DFT results

[DFT (r2SCAN)] (010)-oriented NiAsP surface [Pca2_1, orthorhombic], 5.6 Å thick film: E_vac − E_CBM = 4.7 eV
[HSE06@PBE] (11-20)-oriented GaInP2 surface [P3m1, trigonal], 10.0 Å thick film: E_vac − E_CBM = 3.6 eV
[DFT-PBE] (11-20)-oriented Al3As2Sb surface [P3m1, trigonal], 8.3 Å thick film: E_vac − E_CBM = 4.2 eV
[DFT (r2SCAN)] (010)-oriented Hg3Cd2Se2Te3 surface [Cm, monoclinic], 9.2 Å thick film: E_vac − E_CBM = 4.3 eV
[HSE06@PBE] Hf2SSe3 [C2/m, monoclinic], two-dimensional structure, 3 monolayers: E_vac − E_CBM = 4.8 eV
[DFT (LDA)] mercury telluride (HgTe) [F-43m, cubic], (110) slab, 11.5 Å thick film: E_vac − E_CBM = 4.8 eV; vs measured: HgTe (F-43m): electron affinity 5.5 eV
[PBE+D3(BJ)] Sb4Se3Te3 [Cm, monoclinic], two-dimensional structure, 1 layer thick (remark: doubtful): E_vac − E_CBM = 4.6 eV
[WC] (100)-oriented θ-aluminum oxide surface, 5.7 Å thick film: E_vac − E_CBM = 3.0 eV; vs measured: Al2O3 (amorphous): electron affinity 3 eV
[WC] (11-20)-oriented AlGaP2 surface [R3m, rhombohedral], 5.8 Å thick film: E_vac − E_CBM = 5.0 eV
[HSE06@PBE] (100)-oriented AlGa4As5 surface [Imm2, orthorhombic], 4.0 Å thick film: E_vac − E_CBM = 3.4 eV
[DFT-PBE] (11-20)-oriented K2ClBr surface [R-3m, rhombohedral], 6.9 Å thick film: E_vac − E_CBM = 1.7 eV
[DFT-PBE] (11-20)-oriented ScGaN2 surface [R3m, rhombohedral], 8.3 Å thick film: E_vac − E_CBM = 2.7 eV
[HSE06@PBE] (110)-oriented rock-salt lithium iodide surface, 17.0 Å thick film: E_vac − E_CBM = 1.9 eV; vs measured: LiI (Fm-3m): electron affinity 1.4 eV
[DFT-PBEsol] (010)-oriented ZnAsS surface [Pnma, orthorhombic], 3.7 Å thick film: E_vac − E_CBM = 3.9 eV
[DFT-PBE] (100)-oriented Pb6S3SeTe2 surface [C2/m, monoclinic], 6.6 Å thick film: E_vac − E_CBM = 4.4 eV
[DFT (r2SCAN)] SnGe2C3 [Imm2], (010) surface, 5.0 Å film, hydrogen-capped: E_vac − E_CBM = 1.7 eV
[DFT (r2SCAN)] (010)-oriented Al2GaYN4 surface [C2/m, monoclinic], 6.1 Å thick film: E_vac − E_CBM = 2.4 eV
[PW91] chalcopyrite AgAlS2 [I-42d], (110) surface, 6.0 Å film: E_vac − E_CBM = 4.3 eV
[DFT (LDA)] Si3H, sheet: E_vac − E_CBM = 4.0 eV
[TPSS] (110)-oriented zinc-blende indium antimonide surface, 11.7 Å thick film: E_vac − E_CBM = 3.9 eV; vs measured: electron affinity 4.59 eV (single crystal, (110) face, photoelectric threshold minus gap)
[HSE06@PBE] (11-20)-oriented BAlNP surface [R3m, rhombohedral], 9.5 Å thick film: E_vac − E_CBM = 3.7 eV
[revPBE] Ga4AlP5 [Imm2], (100) surface, 5.8 Å film: E_vac − E_CBM = 4.9 eV
[DFT-PBE] (11-20)-oriented Ga3AsSb2 surface [P3m1, trigonal], 4.2 Å thick film: E_vac − E_CBM = 3.8 eV
[DFT-PBE] (100)-oriented t-hafnia surface, 9.0 Å thick film: E_vac − E_CBM = 1.9 eV; vs measured: HfO2 (phase not stated): electron affinity 2.7 eV